DFT results

| crystal | symmetry | system | theory | remark | maximum zone-center phonon frequency (no LO-TO splitting) [cm^-1] |
|---|---|---|---|---|---|
| HfPd2Cu | I4/mmm | - | PET-OMat-S (machine-learned potential) | without LO-TO splitting | 195 |
| ordered Hf0.5Zr0.5Mo2 | F-43m | - | r2SCAN | without LO-TO splitting | 328 |
| SnZr3 | P63/mmc | - | HSE06 | without LO-TO splitting | 210 |
| L10 PtV | - | under uniaxial strain of -2% in the [001] direction | HSE06 | without LO-TO splitting | 254 |
| AlZn2V | P4/mmm | at the lattice parameters of NbZn2Al | PBEsol | without LO-TO splitting | 291 |
| LaBS3 | C2/m | - | PBEsol | without LO-TO splitting | 702 |
| Al2GaInN4 | P-42m | - | r2SCAN | without LO-TO splitting | 691 |
| B19 PtTi | Pmma | under biaxial strain of -2% in the (001) plane | PBEsol | without LO-TO splitting | 281 |